At the r²SCAN level, the ZrOSe(110) surface (space group #198) shows a surface energy of 0.7 J m⁻².
At the r²SCAN level, the Ag2CdGeS4(011) surface (space group #33) shows a surface energy of 0.4 J m⁻².
According to r2SCAN+rVV10, the (210) surface of TaRu2 (space group Pnma) has a surface energy of 3.1 J m⁻².
According to r²SCAN, the YCu4In(110) surface (space group #216) has a surface energy of 1.6 J m⁻².
At the r²SCAN level, the (310) surface of Cu2Al (space group Cmcm) shows a surface energy of 1.5 J m⁻².
At the r2SCAN+rVV10 level, the TiW7(01-18) surface (space group #166) shows a surface energy of 3.7 J m⁻².
According to r²SCAN, the Sc3Al(10-12) surface (space group #194) has a surface energy of 1.5 J m⁻².
According to r²SCAN, the YPd2O4(110) surface (space group #88) has a surface energy of 1.7 J m⁻².
According to r²SCAN, the (001) surface of Ta3VO8 (space group Cm) has a surface energy of 0.9 J m⁻².
At the r²SCAN level, the Zr9Re4P(21-31) surface (space group #194) shows a surface energy of 2.2 J m⁻².
According to r²SCAN, the (10-11) surface of Ca3Rh7B2 (space group R-3m) has a surface energy of 1.6 J m⁻².
At the r2SCAN+rVV10 level, the In2GeTe4(101) surface (space group #82) (remark: may be polar) shows a surface energy of 0.3 J m⁻².